When conduction-band electrons in ZnGe2F6 in C2/c is calculated with r²SCAN+SOC, the thermopower S with 1e+18 carriers/cm³ at 600 K is -788 uV/K, the thermopower S with 1e+19 carriers/cm³ at 600 K is -590 uV/K, the thermopower S with 1e+20 carriers/cm³ at 600 K is -391 uV/K and the thermopower S with 1e+21 carriers/cm³ at 600 K is -194 uV/K.